Computed values

formula	symmetry	case	functional	remark	ΔE relative to Pnma [meV atom⁻¹]
zinc-blende SnS	-	-	PBEsol	-	370.5
AgTe	No. 216	-	PBE	doubtful	108.4
SnSe	No. 186	-	PBE	doubtful: it includes the strain energy of another functional's geometry	101.3
Mg2SiO4	No. 164	initial space group P-3m1	r2SCAN	-	65.66
CaH2	No. 136	-	PET-OMat-S (machine-learned potential)	-	113.2
PtSi	Pm-3m	-	PBE	doubtful: it includes the strain energy of another functional's geometry	452.8
vaterite CaCO3 (Ama2 model)	-	-	PBEsol	-	31.68
ThSi	No. 194	from an initial WZ structure	WC	doubtful: it includes the strain energy of another functional's geometry	602.8